RhCu5 in Cmmm by PET-MAD-S 1.6 (machine-learned potential) -> lowest optical phonon at the zone centre (negative if imaginary) 138.7 cm⁻¹
Rb2CdF4 in I4/mmm, tetragonal by PET-MAD-S 1.6 (machine-learned potential) -> lowest optical phonon at the zone centre (negative if imaginary) 58.17 cm⁻¹
CaAgF3 in R3c by DFT-PBEsol -> lowest optical phonon at the zone centre (negative if imaginary) 54.09 cm⁻¹
FeCoPtNi in R3m, rhombohedral by DFT (r2SCAN) -> lowest optical phonon at the zone centre (negative if imaginary) -107.6 cm⁻¹
Ba2N2F in C2/c, monoclinic by DFT-PBEsol -> lowest optical phonon at the zone centre (negative if imaginary) 66.63 cm⁻¹
Sc4RhCu2Ga in R-3m, rhombohedral by PET-OMat-S (machine-learned potential) -> lowest optical phonon at the zone centre (negative if imaginary) 80.80 cm⁻¹
Ni3Ge2 in Pmma by MACE-MPA-0 (machine-learned potential) -> lowest optical phonon at the zone centre (negative if imaginary) 59.75 cm⁻¹
MgYRh in P-62m by DFT-PBEsol -> lowest optical phonon at the zone centre (negative if imaginary) 94.45 cm⁻¹
Ti4RuAg in P4/mmm, tetragonal by PET-OMAD-S (machine-learned potential) -> lowest optical phonon at the zone centre (negative if imaginary) 90.86 cm⁻¹
WSnS2Se2 in Cm, monoclinic by rVV10 -> lowest optical phonon at the zone centre (negative if imaginary) 44.52 cm⁻¹
BaAgZn2 in R-3m, rhombohedral by DFT-PBEsol -> lowest optical phonon at the zone centre (negative if imaginary) 50.30 cm⁻¹
Co2Pd3 in R-3m, rhombohedral by MEAM (force field) -> lowest optical phonon at the zone centre (negative if imaginary) 69.28 cm⁻¹
AgSn2Sb in R-3m by PET-OMat-S (machine-learned potential) -> lowest optical phonon at the zone centre (negative if imaginary) 72.26 cm⁻¹
Ti3CuZn2 in P4/mmm by DFT-PBEsol -> lowest optical phonon at the zone centre (negative if imaginary) 106.4 cm⁻¹
Mg2FeGa3 in P6_3/mmc, hexagonal by MACE-MPA-0 (machine-learned potential) -> lowest optical phonon at the zone centre (negative if imaginary) 42.72 cm⁻¹
CsAgTeCl6 in P312, trigonal by DFT-PBEsol -> lowest optical phonon at the zone centre (negative if imaginary) 18.45 cm⁻¹
La4CSe3 in P2/c by PET-OMat-S (machine-learned potential) -> lowest optical phonon at the zone centre (negative if imaginary) 61.53 cm⁻¹
MgSn2As2 in R-3m, rhombohedral by rVV10 -> lowest optical phonon at the zone centre (negative if imaginary) 57.52 cm⁻¹
Mg4Ag3 in I4/mmm by MACE-MPA-0 (machine-learned potential) -> lowest optical phonon at the zone centre (negative if imaginary) 61.08 cm⁻¹
Ti7Cr6 in R-3m, rhombohedral by PET-OMat-S (machine-learned potential) -> lowest optical phonon at the zone centre (negative if imaginary) 81.36 cm⁻¹
PtNi3Al6 in P3m1, trigonal by EAM (force field) -> lowest optical phonon at the zone centre (negative if imaginary) 38.90 cm⁻¹
In3Al2NP4 in Cm, monoclinic by MACE-MPA-0+D3(BJ) (machine-learned potential) -> lowest optical phonon at the zone centre (negative if imaginary) 61.84 cm⁻¹
YBiO4 in P2/c, monoclinic by DFT-PBEsol -> lowest optical phonon at the zone centre (negative if imaginary) 75.76 cm⁻¹
RhCo2Al4 in R-3m, rhombohedral by PET-OMat-S (machine-learned potential) -> lowest optical phonon at the zone centre (negative if imaginary) 154.3 cm⁻¹
ordered AlAs0.6Sb0.4 in Cm, monoclinic by PET-OMat-S+D3(BJ) (machine-learned potential) -> lowest optical phonon at the zone centre (negative if imaginary) 56.48 cm⁻¹
In2Ga2S5Se in C2 by DFT-PBEsol -> lowest optical phonon at the zone centre (negative if imaginary) 58.38 cm⁻¹
Ir3Sn4 in R-3m, rhombohedral by PET-OMAD-S (machine-learned potential) -> lowest optical phonon at the zone centre (negative if imaginary) 74.00 cm⁻¹
MnRh5Cu2 in I4/mmm, tetragonal by DFT (r2SCAN) (remark: doubtful) -> lowest optical phonon at the zone centre (negative if imaginary) 113.3 cm⁻¹
half-Heusler TaIrGe by PET-MAD-S 1.6 (machine-learned potential) -> lowest optical phonon at the zone centre (negative if imaginary) 175.5 cm⁻¹
Al2B2N3As in Cm, monoclinic by PET-OMAD-S (machine-learned potential) -> lowest optical phonon at the zone centre (negative if imaginary) 71.28 cm⁻¹
MgB2F8 in C2/m, monoclinic by SevenNet-l3i5+D3(BJ) (machine-learned potential) -> lowest optical phonon at the zone centre (negative if imaginary) 35.98 cm⁻¹
Cd2Zn3S2Se3 in R3m by PET-OMAD-S (machine-learned potential) -> lowest optical phonon at the zone centre (negative if imaginary) 30.84 cm⁻¹